Calculated properties

## MgBiO2Br (#11)
DFT-HSE06 results
calculated band gap: 4.36 eV